Ni2WAl [P-1] by r²SCAN → theoretical density 10.85 g cm⁻³, energy above the convex hull of competing phases 86 meV per atom, cohesive energy 5.52 eV/atom, electronic DOS g(EF) 0.57 per eV per atom